PBEsol+DMFT gives the (100) surface of Ti4MoBi [C2/m] (14.3 Å film) a largest lasting moment of a d shell in the paramagnet of 0.525 μB, a largest instantaneous moment of a d shell of 1.747 μB and a mass enhancement of the quasiparticles of 1.312.
PBEsol+DMFT gives Re at the Mn position in Heusler Co<sub>2</sub>MnGa [Fm-3m] (Re doping level: 25%) a largest lasting moment of a d shell in the paramagnet of 3.449 μB and a largest instantaneous moment of a d shell of 3.626 μB.
PBEsol+DMFT gives a (100) slab of orthorhombic InMnF<sub>3</sub> [Ama2] (t<sub>film</sub> = 8.1 Å) (remark: not the ground state) a largest lasting moment of a d shell in the paramagnet of 4.901 μB and a largest instantaneous moment of a d shell of 4.911 μB.
PBEsol+DMFT predicts that a neutral Mn-on-Pd antisite in cubic MnPdCu<sub>4</sub> [F-43m] (supercell of 24 atoms) has a largest lasting moment of a d shell in the paramagnet of 3.860 μB and a largest instantaneous moment of a d shell of 3.947 μB.
PBEsol+DMFT predicts that orthorhombic MgZnVO<sub>4</sub> [Imma] has a largest lasting moment of a d shell in the paramagnet of 0.987 μB and a largest instantaneous moment of a d shell of 1.543 μB.
PBEsol+DMFT predicts that monoclinic LaFe<sub>4</sub>Al<sub>8</sub> [C2/m] has a largest lasting moment of a d shell in the paramagnet of 1.084 μB and a largest instantaneous moment of a d shell of 1.968 μB.
PBEsol+DMFT predicts that ScMnGe [P31m] has a largest lasting moment of a d shell in the paramagnet of 3.172 μB and a largest instantaneous moment of a d shell of 3.408 μB.
PBEsol+DMFT predicts that a (11-20) slab of CuO<sub>2</sub>Br (~9 Å thick, indexed on the ordered crystal's axes) has a largest lasting moment of a d shell in the paramagnet of 0.684 μB, a largest instantaneous moment of a d shell of 0.969 μB and a mass enhancement of the quasiparticles of 2.405.
PBEsol+DMFT predicts that the (010) surface of CoRhAs2 [P21/m] (3.5 Å film) has a largest lasting moment of a d shell in the paramagnet of 0.280 μB, a largest instantaneous moment of a d shell of 1.453 μB and a mass enhancement of the quasiparticles of 1.344.
PBEsol+DMFT predicts that tetragonal Mn<sub>2</sub>AlZn [P4/mmm] has a largest lasting moment of a d shell in the paramagnet of 2.446 μB and a largest instantaneous moment of a d shell of 2.872 μB.
PBEsol+DMFT predicts that Cr substituting for Fe in L12 Fe3Pt [Pm-3m] (1 in 24) has a largest lasting moment of a d shell in the paramagnet of 2.145 μB and a largest instantaneous moment of a d shell of 2.568 μB.
PBEsol+DMFT predicts that orthorhombic VMnCo<sub>6</sub> [Amm2] has a largest lasting moment of a d shell in the paramagnet of 0.878 μB, a largest instantaneous moment of a d shell of 2.269 μB and a mass enhancement of the quasiparticles of 1.654.